1. CuMo8 (space group I4/mmm), +1% uniaxial strain along [110]: DFT-r2SCAN electronic density of states near the Fermi level (within about 0.2 eV) 0.736 states/eV per atom, elastic strain energy 0.955 meV per atom, σ_uniaxial (tensile > 0) 2.043 GPa
2. HgSnS (space group Cmcm), at 2 GPa: DFT (LDA) electronic density of states near the Fermi level (within about 0.2 eV) 0.154 states/eV per atom
3. Ti3Si (space group Fm-3m): DFT-PBEsol electronic density of states near the Fermi level (within about 0.2 eV) 1.051 states/eV per atom, ⟨vF⟩ 2.080 10⁵ m/s, spin polarisation near the Fermi level -31.49 %, GH 38.56 GPa, polycrystalline Young's modulus (Hill) 106.0 GPa, stiffness matrix element C11 160.1 GPa
4. TiVCSi (space group P-3m1), -2.4% uniaxial strain along [0001]: r2SCAN+rVV10 electronic density of states near the Fermi level (within about 0.2 eV) 0.429 states/eV per atom, elastic strain energy 6.309 meV per atom, σ_uniaxial (tensile > 0) -7.178 GPa
5. anti-CdI2-type Ta₂C, strained +2.25% in shear between [1-100] and [0001]: DFT (LDA) (remark: doubtful: the k-mesh, or the interpolation on it, may be too coarse) electronic density of states near the Fermi level (within about 0.2 eV) 0.254 states/eV per atom
6. Sc₄BiSe₃ (space group Pmmm, #47), under uniaxial strain of +1.2% in the [010] direction: LAK electronic density of states near the Fermi level (within about 0.2 eV) 0.562 states/eV per atom
7. NbW₃Mo (space group Fmm2, #42), pressure: 2 GPa: DFT-PBEsol electronic density of states near the Fermi level (within about 0.2 eV) 0.446 states/eV per atom
8. Cu₄LiAl (space group C2/m, #12), under uniaxial strain of -1% in the [001] direction: vdW-DF2 electronic density of states near the Fermi level (within about 0.2 eV) 0.299 states/eV per atom, elastic strain energy 0.347 meV per atom, σ_uniaxial (tensile > 0) -0.727 GPa
9. MoS₃ (space group Imma, #74): TASK electronic density of states near the Fermi level (within about 0.2 eV) 0.630 states/eV per atom
10. Y₃Ru₂Zn₄ (space group C2/m, #12): vdW-DF3-opt1 electronic density of states near the Fermi level (within about 0.2 eV) 0.593 states/eV per atom
11. HfZr₂STe₅ (space group Cm, #8), +1% biaxial strain parallel to (001): vdW-DF3-opt1 electronic density of states near the Fermi level (within about 0.2 eV) 0.236 states/eV per atom
12. Ga₅N₄Sb (space group R3m, #160), +0.5% biaxial strain parallel to (0001): vdW-DF-cx electronic density of states near the Fermi level (within about 0.2 eV) 0.135 states/eV per atom
13. CrCo₂Ge Heusler alloy, -1.5% biaxial strain parallel to (110): PBEsol+SOC electronic density of states near the Fermi level (within about 0.2 eV) 0.600 states/eV per atom, maximum spin magnetic moment on a single atom 2.075 μ_B, largest orbital moment magnitude on any atom 0.025 μ_B
14. Nb₄Sn₃ (space group I4/mmm, #139): rMS-RPBEl electronic density of states near the Fermi level (within about 0.2 eV) 0.650 states/eV per atom
15. NbMo₂Pt₂Al₄ (space group C222, #21), pressure: 4 GPa: DFT-HSE06 electronic density of states near the Fermi level (within about 0.2 eV) 0.501 states/eV per atom
16. Ti₂Rh (space group I4/mmm, #139), pressure: 5 GPa: DFT-r2SCAN electronic density of states near the Fermi level (within about 0.2 eV) 0.400 states/eV per atom, ⟨vF⟩ 4.682 10⁵ m/s
17. MgLa₂Cu₃Al₄ (space group P-4m2, #115): r2SCAN+SOC (remark: doubtful) electronic density of states near the Fermi level (within about 0.2 eV) 0.626 states/eV per atom
18. Cr3Ge (space group Fm-3m), +1% biaxial strain in the (111) plane, other dimensions held: DFT-r2SCAN electronic density of states near the Fermi level (within about 0.2 eV) 0.630 states/eV per atom, ⟨vF⟩ 2.405 10⁵ m/s, spin polarisation near the Fermi level -91.08 %, maximum spin magnetic moment on a single atom 2.951 μ_B, local orbital moment on the most magnetic species -0.004 μ_B, elastic strain energy 2.147 meV per atom
19. Gd2Ni2In (space group P4/mbm): DFT-HSE06 electronic density of states near the Fermi level (within about 0.2 eV) 0.460 states/eV per atom, spin polarisation near the Fermi level 5.83 %, maximum spin magnetic moment on a single atom 7.137 μ_B
20. Cr₆CSe₂ (space group C2/m, #12): DFT-PBEsol electronic density of states near the Fermi level (within about 0.2 eV) 0.966 states/eV per atom
21. Hf₂FeIn (space group P4/mmm, #123): rSCAN electronic density of states near the Fermi level (within about 0.2 eV) 0.773 states/eV per atom, ⟨vF⟩ 3.367 10⁵ m/s, spin polarisation near the Fermi level 9.39 %, maximum spin magnetic moment on a single atom 1.229 μ_B
22. ReFeAl (space group I4mm, #107), cell parameters taken from MnFeAl: r2SCAN-L electronic density of states near the Fermi level (within about 0.2 eV) 0.677 states/eV per atom, ⟨vF⟩ 2.291 10⁵ m/s
23. RuCu₃Al (space group I4mm, #107), cell parameters taken from CoCu₃Al: SCAN+rVV10 electronic density of states near the Fermi level (within about 0.2 eV) 0.660 states/eV per atom
24. Mn₄AgC₂As (space group P-6m2, #187): BEEF-vdW (remark: doubtful) electronic density of states near the Fermi level (within about 0.2 eV) 0.471 states/eV per atom